Simulation summary

At the HSE06 level, Li2AgAsSe4 [I-42m, no. 121] shows a calculated min. direct gap of 1.99 eV.
At the PBEsol level, CsB2F7 [P-1] shows a mass per unit volume of 2.70 g/cm3.
At the r2SCAN+rVV10 level, CsRbBr2 [R-3m, no. 166] shows a V/N of 43 Å3/atom.
According to PBEsol, Cd3SnAs2Te2 [Pmc21] has a V/N of 32 Å3/atom.
According to r2SCAN+rVV10, CrBr2F2 [Cmmm] has a calculated energy band gap of 0.2 eV.
According to r2SCAN, Ni2NbGe [Fm-3m, no. 225] has a V/N of 13 Å3/atom.
According to r2SCAN, CuInTe2 (copper indium telluride) [I-42d, no. 122] has an elastic shear modulus of 22 GPa and a Young modulus of 57 GPa. As measured, it has a Young's modulus of 64 GPa (chalcopyrite, ultrasound).
At the PBEsol, harmonic level, CsRbAu2I6 [I-4m2] (element: Rb) shows a softest optical mode frequency at q = 0 in GGA-PBEsol (negative if unstable) of 16 1/cm, a highest zone-centre vibrational frequency in PBEsol neglecting LO–TO splitting of 190 1/cm, a lowest phonon frequency at cell-doubling q-points (PBEsol, negative if imaginary) of 13 1/cm, a most negative phonon frequency (PBEsol, 0 if no imaginary modes) of 0 1/cm, an ω_max (PBEsol phonons) of 190 1/cm and an average phonon frequency (PBEsol) of 62 1/cm.
According to r2SCAN+rVV10, BeGeF4 [P4/n, no. 85] has a magnetization M of 0.0 μB/atom.
According to r2SCAN, EuSO4 [I41/amd] has a V/N of 14 Å3/atom.
According to r2SCAN+rVV10, KNi2S2 [I4/mmm, no. 139] (remark: the magnetic order is undecided) has a largest site-resolved magnetic moment of 1.06 μB, a Js of 0.36 T, a magnitude of the spin polarization at the Fermi level of 36 % and an energy advantage of parallel spin alignment over the best alternative arrangement of 1 meV per magnetic atom.
At the r2SCAN level, Li3CaF5 [Cmcm, no. 63] shows an elastic shear modulus of 41 GPa and a Young modulus of 103 GPa.
According to G0W0 from r2SCAN, CaH(NH2) [P2_1/c, no. 14] has a smallest direct energy gap from single-shot GW with r²SCAN orbitals and eigenvalues of 6.47 eV and a G₀W₀/r²SCAN gap difference Eg(direct) − Eg(fundamental) of 0.07 eV.
According to PBE, KMnCrF6 [P4/nmm, no. 129] has a mass per unit volume of 3.22 g/cm3, an energy above the lowest-energy combination of other phases of -10 meV atom⁻¹ and an atomization energy per atom of 4.39 eV/atom. In experiments on KMnCrF6 (tetragonal), the density is 3.43 g/cm³ (pycnometry).
At the r2SCAN+rVV10 level, TlCl [P213] shows an enthalpy of formation of -1.2 eV/atom. Experiment gives TlCl (CsCl type, Pm-3m) a formation enthalpy of -204 kJ/mol.
According to r2SCAN, Sr2CdGe [Fm-3m, no. 225] has a V/N of 30 Å3/atom.